When the reaction 1/2 N2(g) → N(surface) on N/Si(100), coverage 13.5 N nm⁻², adsorbed on the clean p(2×2) buckled-dimer reconstruction (1.18 nm² cell) is calculated with r2SCAN+rVV10 (remark: this method missed its lab check on metals; a rebuilt layer, which a real surface needn't reach), the mean reaction energy (from zero up to this coverage) is -1.70 eV and the mean reaction energy (from 10.2 per nm² up to this coverage) is -2.12 eV.
We ran rev-vdW-DF2//r2SCAN+rVV10 on the reaction 1/2 N2(g) → N(surface) on N/Ge(100), coverage 9.4 N nm⁻², adsorbed on the clean p(2×2) buckled-dimer reconstruction (1.28 nm² cell) (remark: r2SCAN+rVV10 missed its lab check on metals; a rebuilt layer, which a real surface needn't reach) and found that its mean reaction energy (from 6.2 per nm² up to this coverage) is 0.13 eV.
When the reaction O(surface) + 2 HCl(g) → 2 Cl(surface) + H2O(g) on La2O3(0001) (hexagonal), starting from the bare surface, with 5.8 O per square nanometre exchanged for 2 Cl apiece (1.20 nm² cell) is calculated with rev-vdW-DF2//r2SCAN+rVV10 (remark: not checked against measurements; a rebuilt layer, which a real surface needn't reach), the mean reaction energy (from zero up to this coverage) is -2.63 eV and the mean reaction energy (from 3.3 per nm² up to this coverage) is -2.41 eV.
When the reaction 1/2 S2(g) → S(surface) on Mo(211) slab, initially bare, with S surface coverage of 2.1 atoms per square nanometre (0.97 nm² cell) is calculated with r2SCAN+rVV10 (remark: this method missed its lab check; r2SCAN+rVV10's magnetism here may be an artefact), the mean reaction energy (from zero up to this coverage) is -3.80 eV and the mean reaction energy (from 1.0 per nm² up to this coverage) is -3.88 eV.